Calculated properties

Ta<sub>4</sub>N<sub>5</sub> (I4/m), hydrogen trapped by the tantalum vacancy, H next to 1 N
functional: PBEsol on rescaled r²SCAN geometries
remark: not checked against measurements
interstitial H–vacancy binding energy without zero-point correction (positive = attractive): 1.12 eV
H–vacancy binding energy (relative to interstitial H, positive for attraction, with r2SCAN ZPE correction): 1.14 eV